DFT results

- zinc-blende ZnS(110) with mixed molecular and dissociated H2S, one per top Zn, one third as SH and H, surface S atom (bonded to H and Zn, and to O of the adsorbate; donating an H bond to S; 0.2 Å below the adsorbate-free surface's top heavy atom) beside reacted atomic O (turned into OH (with H from the slab, on S)), adsorption density 0.82 nm⁻²: r²SCAN on r²SCAN+rVV10 geometries (remark: the surface is metastable, as it has a lower form; other products may be lower) Bader charge of S (ground state) 0.48 e
- tantalum disilicide (TaSi2) (P6_222, hexagonal), point defect S(i), other low-energy S position, neighbors Si ×4 and Ta ×3, 0.83 Å to the nearest regular Si lattice site, off-site host Si: r2SCAN Bader charge of S -1.63 e, Bader volume of S 16.1 Å³
- hydroxylated (1-102) surface of α-Al2O3 with OH coverages of 4.1 nm⁻² (terminal) and 4.1 nm⁻² (bridging), S atom (in C2H5S; bonded to C, and to Al of the surface; accepting 2 H bonds from O) of reacted EtSH (split into C2H5S (on Al) and H (on O)), adsorption density 0.82 nm⁻²: r²SCAN on r²SCAN+rVV10 geometries (remark: other products may be lower) Bader charge of S (ground state) -0.69 e, Bader charge of S (with the core hole, counting its charge) -0.38 e, adsorbate's gain of Bader electrons with the core hole (which overstates the charge transfer) 0.26